Simulation summary

When NaAgCuAuS2 (I-4m2) is calculated with r²SCAN, the calculated minimum direct band gap is 1.47 eV.

We ran r²SCAN on K5In7 (#123) and found that its formation energy per atom is -0.2 eV per atom.

We ran r²SCAN+U on SrFe2O5 (Pbam) and found that its atomic volume is 12 Å³ per atom.

When RuSi2 (#11) is calculated with the learned potential PET-MAD, at its own relaxed structure and not DFT's, the MLIP-relaxed volume is 14.62 Å³ per atom, the ML-potential energy of formation for structures optimised with the same potential is -0.398 eV per atom and the MLIP energy above competing phases (MLIP-relaxed structures) is 153 meV/atom. As measured, RuSi2 (phase not stated) has a formation enthalpy of -16 kcal/mol (298 K).

We ran PBEsol+DMFT at 600 K, paramagnetic on VB2O4 (#15) (double counting: following, bands: pbesol, kelvin: 600) and found that its largest screened local moment along one axis from paramagnetic DMFT is 2.93 μ_B and its largest instantaneous local magnetic moment along one axis from DMFT is 3.00 μ_B.

We ran r²SCAN on Rh3F4 (#147) and found that its formation energy per atom is -1.2 eV per atom.

When MgNiO(BO3) (#14) is calculated with r²SCAN+U, the max. atomic moment is 1.07 μ_B, the saturation magnetic polarisation Js is 0.00 T and the energy of the lowest non-ferromagnetic order relative to the ferromagnetic state is -5 meV per magnetic atom.

We ran HSE on TiNF (#156) and found that its calculated electronic band gap is 4.2 eV.

We ran r²SCAN on Ti5VN8 (F-43m) and found that its net spin moment is 0.0 μ_B/atom.

When ScTi4P5 (P63/mmc) is calculated with r²SCAN+rVV10, the formation energy per atom is -1.3 eV per atom.

We ran r²SCAN on MgGa2SiO6 (#2) and found that its atomic volume is 10 Å³ per atom.

We ran r²SCAN on Li2Cu2O3 (#139) and found that its net spin moment is 0.0 μ_B/atom.

When ScMoSbO6 (#65) is calculated with r²SCAN+rVV10, the atomic volume is 12 Å³ per atom.

We ran r²SCAN+U on Mn2Au2O5 (#11) and found that its formation energy per atom is -1.2 eV per atom.

When Sr8Ti5Re3O24 (P4/m) is calculated with r²SCAN+U, the atomic volume is 12 Å³ per atom.

When CoHfS3 (#148) is calculated with r²SCAN+rVV10, the calculated electronic band gap is 0.8 eV.